Crystal, Case, Functional, Remark, Shortest adsorbate-to-substrate Mo–Si bond distance [Å], Shortest adsorbate-surface Mo-Mo bond length [Å], Shortest adsorbate-to-substrate Cl–Si bond distance [Å], Shortest adsorbate-to-substrate Cl–Mo bond distance [Å], max. Mo-Cl bond length (adsorbate) [Å]
MoCl5 adsorbed on the Si-terminated (110) face of Mo3Si after preadsorption of 3.0 N(CH3)2 species per nm², simulation cell of 1.35 nm² in the surface plane, rev-vdW-DF2, "the layer rearranges into a higher form than its reference, and a lower one may exist", 2.72, 2.80, 2.29, 2.55, 2.49